DFT results

r2SCAN + spin-orbit coupling predicts that triclinic C16H12N4S2 in P-1, #2 has a hole-band spin splitting of 0.00 meV, an α (VB spin splitting) of 0.00 eV Å, a conduction band spin-splitting energy of 0.00 meV and a CB spin-splitting coefficient α of 0.00 eV Å.
r²SCAN predicts that La2Zr3Sn4 in P21/c has a Drude plasma energy ħΩ_p of 1.78 eV, a root mean square (RMS) electron velocity on the Fermi surface of 2.16 ×10⁵ m/s, a λ × ρ_0 of 36.0 ×10⁻¹⁶ Ω m², a smallest principal plasma frequency of 1.54 eV, a largest principal plasma frequency of 1.93 eV and a product of resistivity and electron mean free path along the most favourable axis of 31.6 ×10⁻¹⁶ Ω m².